SiB13N (R3m) / GGA-PBE / density 2.41 g/cm³ / energy above competing phases 198 meV/atom / cohesive energy 6.05 eV/atom
Mn2WF7 (P-1) / r2SCAN+U / formation energy -2.70 eV/atom
tetragonal In2ZrF6 (I41) / GGA-PBE / density 2.65 g/cm³ / energy above competing phases 47 meV/atom / cohesive energy 4.78 eV/atom
AlSeCl7 (P1) / r2SCAN+rVV10 / net magnetic moment 0.00 μB/atom
K2CoO3 (Cmce) / HSE / largest atomic moment 2.96 μB / magnetisation 0.00 T / lead of parallel spins over the best other order -212 meV per magnetic atom
Sc4Ni3Al5 (Pm) / GGA-PBE / formation energy -0.56 eV/atom
tetragonal ScZrAsP (P4/mmm) / r²SCAN / calculated band gap 0.00 eV
orthorhombic ordered Mg0.5Cd0.5Se (Cmmm) / r2SCAN+rVV10 / volume 28.4 Å³/atom